| Formula | System | Method | Remark | Log10 of the forward rate constant in s⁻¹ (200 °C) | Log10 of the forward rate constant in s⁻¹ (300 °C) | Log10 of the forward rate constant in s⁻¹ (400 °C) | Log10 of the backward rate constant in s⁻¹ (300 °C, per site at unit coverages) |
|---|---|---|---|---|---|---|---|
| decomposition of surface-bound CH3CH2I to surface-bound CH2CH2I and H on Mo(110) with 2.7 coadsorbed CH2CHCH2 per nm² | slab cell with a surface area of 1.12 nm² | harmonic transition-state theory on optB88-vdW//rev-vdW-DF2 | the same calculation in rev-vdW-DF2 missed its lab check on clean surfaces' barriers; the barrier may be too high, as the path starts above the reactants' lowest state; the saddle is mainly another motion than the bond's breaking; further bonds break past the saddle | 9.5 | 10.0 | 10.4 | 10.8 |
| CH2C(CH2)CH2O_ads → TMM_ads + O_ads on the (10-11) face of Ru | tmm: trimethylenemethane | harmonic transition-state theory on rev-vdW-DF2 | this method missed its lab check on barriers | 7.5 | 8.6 | 9.3 | -1.7 |